First-principles data

- (110) cubic MgRh₂Si surface (space group Fm3̄m), 10.5 Å thick: DFT-PBEsol γ_surf 1.52 J m-2
- tetragonal Te₂Ti₃ (space group I4/mmm), sheet, number of layers: 1: vdW-DF2 theoretical VBM–CBM gap 0.00 eV
- hexagonal Au₂Nb (space group P6/mmm): DFT-r2SCAN density of states N(E) averaged over approximately E_F ± 0.4 eV 0.341 states/eV per atom
- fluorite-type magnesium fluoride: DFT-HSE06 effective mass of electrons 0.51 m_e